Task: estimate the r2SCAN meta-GGA result for FeSc5S6 (space group P-31m) (remark: not the ground state).
Answer: mean atomic volume 17.6 Å^3/atom

Task: estimate the r2SCAN meta-GGA result for scheelite-type barium tungstate (space group I41/a) (6 GPa).
Answer: mean atomic volume 15.5 Å^3/atom

Q: What does GGA-PBEsol give for InCuGeS4 (space group I-4) (+1% (100) biaxial strain)?
A: The mean atomic volume is 21.9 Å^3/atom.

Task: estimate the PET-OMAD-S (machine-learned potential) result for In2YTe2S2 (space group Cm).
Answer: mean atomic volume 27.4 Å^3/atom